DFT results

With r²SCAN, we obtain for Pt2SrSi2 in P4/nmm a bulk elastic modulus of 125 GPa.